Q: What does r2SCAN give for Nb2Mn3Be (P6_3/mmc)?
A: The mean atomic volume is 13.6 Å³ per atom.

Q: What does r2SCAN give for LuFeC (P4_2/mmc)?
A: The mean atomic volume is 14.8 Å³ per atom.

Q: What does r2SCAN give for BaMo2O7 (P-1) (no spin)?
A: The mean atomic volume is 15.1 Å³ per atom.

Q: What does r2SCAN+rVV10 give for AgAu5Se3 (P-3m1)?
A: The mean atomic volume is 23.8 Å³ per atom.

Q: What does r2SCAN+rVV10 give for MoMnSb2 (P3m1)?
A: The mean atomic volume is 22.7 Å³ per atom.

Task: estimate the r2SCAN result for Sc2Ga3N5 (P6_3mc).
Answer: mean atomic volume 11.6 Å³ per atom

Task: estimate the r2SCAN result for PdCuC (P3m1).
Answer: mean atomic volume 11.4 Å³ per atom

Q: What does r2SCAN give for AuGeNbO5 (P3)?
A: The mean atomic volume is 12.0 Å³ per atom.

Q: What does r2SCAN give for CuAuGe (Cmcm)?
A: The mean atomic volume is 15.6 Å³ per atom.

Task: estimate the r2SCAN result for VCoB4 (R-3m).
Answer: mean atomic volume 7.6 Å³ per atom

Task: estimate the r2SCAN result for Ba3Nb2Mo2O12 (Fdd2).
Answer: mean atomic volume 13.8 Å³ per atom

Task: estimate the r2SCAN result for Re2C (P63mc).
Answer: mean atomic volume 11.6 Å³ per atom